Simulation summary

transition-state theory on HSE06-D3(BJ)//r2SCAN+rVV10 predicts that (cyclopentadienyl)trimethoxohafnium adsorbed on methyl-terminated amorphous SiO2 with residual OH (2.8 Si-CH3 and 1.4 OH per nm²), a model of SiOCH (1.45 nm² surface unit cell) (remark: not checked against measurements; one patch of a glass that a learned potential made; the slab may have a lower form) has an Arrhenius desorption activation energy of the intact molecule at 250 °C of 1.00 eV, a log10 k_des (k_des in s⁻¹) for desorption of the intact molecule at 150 °C of 9.8 and a log10 k_des (k_des in s⁻¹) for desorption of the intact molecule at 250 °C of 12.1.